Hf2 N2 Se1 (space group Immm); GGA-PBEsol (remark: without LO-TO splitting); maximum zone-center phonon frequency (no LO-TO splitting) 668 cm-1
Ag1 As1 O3 (space group C2/m), (1 1 0) surface plane, 16.3 Å thick film; r²SCAN (remark: doubtful: it includes the strain energy of another functional's geometry); surface energy per unit area 0.72 J/m²
S1 Te1 Y2 (space group P6_3/mmc), (11-20) surface plane, 6.0 Å thick film; r²SCAN; density of states within about 0.2 eV of the Fermi energy 0.511 states/eV per atom
Mo1 S1 Se2 Te1 W1 (space group Cm); HSE06+D3; mean atomic volume 21.1 A^3/atom
zinc sulfide (ZnS) (space group P3m1), Ir substituting for Zn (site 5 of 8), substituted fraction x = 1/24; HSE06 (remark: doubtful: two programs disagree under PBEsol); maximum atom-resolved spin moment 1.668 Bohr magnetons
As1 S3 Sc4 (space group I4/mmm), (1 0 0) surface plane, 10.4 Å thick film; r²SCAN; surface energy per unit area 0.65 J/m²
Al6 Cu1 Ni1 Pt2 (space group P3m1), (11-20) surface plane, 8.3 Å thick film; HSE06; workfunction 4.84 eV
At1 O6 Rh1 Sr1 (space group P312), (11-20) surface plane, 5.4 Å thick film; HSE06; calculated band-gap energy 2.46 eV